Computed values

O vacancy in the vicinity of the a-InGaZn4O7/a-HfO2 interface, 0.2 Å into the amorphous HfO2 from interface 1, total charge 0, reaction: the O vacancy + H2 → 2 H on its cations by HSE06 (remark: one path at one site in one model; more than one step, with one saddle converged; not checked against measurements) => ETS − EIS 0.41 eV, energy of the transition state relative to the final state 1.98 eV
a Si dangling bond (backed by three O) near the interface of SiO2 on Si(001), 3.1 Å into the amorphous SiO2 from interface 1, total charge 0, reaction: Si• + H2 → Si-H + H by HISS (remark: one path at one site in one model; the same calculation in HSE06 missed its lab check) => ETS − EIS 0.48 eV
a C dangling bond (backed by three Si) near the interface of SiO2 on the polar faces of 4H-SiC, 0.8 Å into the 4H-SiC from interface 2, the C face, (000-1), of 4H-SiC against SiO2, total charge 0, reaction: C• + H2O → C-OH + H by HISS (remark: one path at one site in one model; the released atom ends up bonded, not free; an end point may not be fully relaxed; the path dips below its start; not checked against measurements) => ETS − EIS 3.31 eV, reaction energy 2.24 eV
undercoordinated Si atom with a dangling bond and bonds to one O and two Si near the dielectric-semiconductor interface in model 2 of the HfO2/SiO2/Si(001) stack, 0.5 Å into the Si from interface 4, the lower (001) face of Si against SiO2, total charge 0, reaction: Si• + H2 → Si-H + H by LC-ωPBE (remark: one path at one site in one model; the released atom ends up bonded, not free; the same calculation in HSE06 missed its lab check) => ETS − EIS 1.16 eV, energy of the transition state relative to the final state 1.48 eV, reaction energy -0.31 eV
Si dangling bond back-bonded to two O atoms and one Si atom near the SiO2/Si0.75Ge0.25(110) interface (Si0.75Ge0.25 strained to Si), 1.4 Å into the amorphous SiO2 from interface 1, total charge 0, reaction: Si-H → bare Si + H in a nearby bond by r²SCAN (remark: one path at one site in one model; the bonds that change differ from those named; a lower spin state wasn't relaxed; the same calculation in HSE06 missed its lab check) => ETS − EIS 2.98 eV, energy of the transition state relative to the final state 0.43 eV
As dangling bond (back-bonds to one As, one Ga and one In) near Al2O3 on In0.5Ga0.5As(001) with an As-terminated surface, 1.3 Å into the In0.5Ga0.5As from interface 1, the upper As-terminated (001) face of In0.5Ga0.5As against Al2O3, total charge 0, reaction: As• + H2O → As-OH + H by r²SCAN (remark: one path at one site in one model; the released atom ends up bonded, not free; an end point may not be fully relaxed; more than one step, with one saddle converged; the path dips below its start; not checked against measurements) => ETS − EIS 1.77 eV
host-network oxygen near the interface of a-InGa3Zn2O8 covered by a-Al2O3, 4.0 Å into the amorphous InGa3Zn2O8 from interface 1, total charge +1, reaction: O-H → H on another O, sought towards the channel's middle by HISS (remark: one path at one site in one model; not checked against measurements) => ETS − EIS 0.07 eV
C dangling bond (backed by three C) near the interface of SiO2 on diamond(111), 0.7 Å into the diamond from interface 1, total charge 0, reaction: C• + H2 → C-H + H by HISS (remark: one path at one site in one model; not checked against measurements) => ETS − EIS 0.66 eV, energy of the transition state relative to the final state 0.68 eV, reaction energy -0.02 eV